First-principles data

We ran PBEsol on the (100) surface of Ag3AsSe4 [Pmn21] (4.0 Å film) and found that its calculated band gap is 0.54 eV.

When the (10-10) TaCaN2 surface [R-3m, No. 166] (slab thickness = 5.4 Å) is calculated with HSE06, the calculated band gap is 0.00 eV.

When the (0001) AlAg6 surface [R-3, No. 148] (slab thickness = 4.7 Å) is calculated with HISS, the calculated band gap is 0.00 eV.

We ran r2SCAN on the (110) AlIr2Ta2Sb surface [I-42d, No. 122] (slab thickness = 4.3 Å) and found that its calculated band gap is 0.00 eV.

When SnPd6La2Ge [C2/m, No. 12] is calculated with PBEsol, the calculated band gap is 0.00 eV.

We ran r2SCAN on the (101) surface of Zr2NbSi2 [P4/mbm] (11.4 Å film) and found that its calculated band gap is 0.00 eV.

When the (10-10) Al3PtMg3Ge2 surface [P-62m, No. 189] (slab thickness = 17.5 Å) is calculated with HSE06, the calculated band gap is 0.00 eV.

We ran HSE12s+SOC on the (100) LiFrPo surface [P4/nmm, No. 129] (slab thickness = 10.3 Å) and found that its calculated band gap is 1.24 eV.

We ran HSE06 on PdHfGe [Pnma, No. 62] and found that its calculated band gap is 0.00 eV.

When the (11-20) CuNiSrSi surface [P-6m2, No. 187] (slab thickness = 10.1 Å) is calculated with HISS, the calculated band gap is 0.00 eV.

When the (110) ZnHf5 surface [P4/mmm, No. 123] (slab thickness = 6.7 Å) is calculated with HSE03, the calculated band gap is 0.00 eV.

We ran HISS on a (100)-oriented film of Ni5Fe4 (≈11-Å-thick layer, film plane {110} in the underlying cubic frame, outermost Fe exchanged for Mn) and found that its calculated band gap is 0.00 eV.